DFT results

Task: estimate the r2SCAN result for EuCuGa3 in I4mm.
Answer: total magnetic moment per atom 0.00 μ_B/atom

Q: What does r2SCAN give for quadruple perovskite SrCu3Fe4O12?
A: The total magnetic moment per atom is 0.65 μ_B/atom.